Calculated properties

Crystal; Space group; System; measured; Functional; Remark; ε_s
ZrGeO4; Cmmm; +3% uniaxial strain along [100]; -; PBEsol; doubtful; 26.1
α-alumina; R-3c; 15 GPa; Al2O3 (corundum, R-3c) at ambient pressure: static permittivity = 10 (microwave ceramic); PBEsol; -; 9.1
lithium hexafluoroarsenate; R-3; ε = -3% along [11-20], all other strain components zero; -; PBEsol; -; 5.6
yttrium oxytelluride; I4/mmm; -; -; PBE; -; 26.8
lanthanum oxyfluoride; P4/nmm; -; -; PBEsol; doubtful; 35.7
aluminum sulfide; R-3c; +1.5% (0001) biaxial strain; -; PBE; -; 16.6
sphalerite (zinc sulfide); -; 6 GPa; ZnS (sphalerite, F-43m) at ambient pressure: static permittivity = 8.3 (at 10^12 Hz); PBE; -; 8.5
CdS2Zn; P-4m2; +0.5% (110) biaxial strain; -; PBE; -; 10.0
C5Si4Sn; P3m1; -; -; PBEsol; -; 11.2
titanium dioxide; Pnma; -3% (001) biaxial strain; unstrained TiO2 (rutile, P42/mnm): static permittivity = 173 (single crystal, along the principal crystal axis); PBEsol; -; 12.2
β-gallium nitride; -; -; static permittivity = 9.3 (zincblende); LDA; -; 10.1
Al3PAs2; P3m1; -; -; PBEsol; -; 11.2
GeN8Si5; R-3m; -0.75% (0001) biaxial strain; -; PBEsol; -; 13.0
C4Si3Sn; P-43m; -2.4% axial strain in the [111] direction; -; PBEsol; -; 11.6
wurtzite AlP; P63mc; -; AlP (zincblende, F-43m): static permittivity = 9.8; PBEsol; -; 10.6
orthorhombic BaCl2; Pnma; -; static permittivity = 9.81 (298 K); r2SCAN; -; 9.7
Ge2O8SnTi; Cmmm; lattice parameters set to HfSnGe2O8 values; -; PBEsol; -; 31.5
MgCdZnS3; P3m1; -; -; PBEsol; -; 8.5
Be2MgP2; P-3m1; -; -; LDA; -; 16.6
aluminum tantalate; Cmmm; -; -; PBEsol; -; 39.8
AgBaGeLiSe4; I-4; -; -; PBEsol; doubtful; 11.3
H4MgO4Zn; P2/m; +2.4% (100) biaxial strain; -; PBE+D3(BJ); -; 8.6
lithium indium oxide; P4_12_12; -; -; PBEsol; -; 7.8
WMoS2Se2; P-6m2; -0.75% uniaxial strain along [1-100]; -; PBE+D3(BJ); doubtful; 13.3
FHfN; F-43m; -2.4% axial strain in the [111] direction; -; PBEsol; -; 28.9
wurtzite cadmium sulfide; P6_3mc; +2.4% (11-20) biaxial strain, out-of-plane dimension fixed; unstrained CdS (P63mc): static permittivity = 9.02 (300 K, for shear acoustic mode); PBEsol; doubtful; 10.4
Al2AsP; P3m1; +1% axial strain in the [11-20] direction; -; r2SCAN; -; 9.9
GaAl2As3; Imm2; -; -; PBEsol; -; 12.7
rhombohedral barium titanate; -; +2% (0001) biaxial strain; unstrained BaTiO3 (trigonal perovskite, R3m): static permittivity = 500 (173 to 203 K, approximate, below 100 MHz); PBE; -; 28.3
double perovskite barium magnesium tungstate; Fm-3m; -4.5% axial strain in the [001] direction; unstrained Ba2MgWO6 (complex perovskite, Fm-3m): static permittivity = 19 (at microwave frequency); PBE; -; 26.3
cristobalite-type boron phosphate; -; -3% (001) biaxial strain, out-of-plane dimension fixed; -; PBE; -; 5.0
C5GeSi5Sn; R3; +2% (0001) biaxial strain, out-of-plane dimension fixed; -; PBE; -; 13.2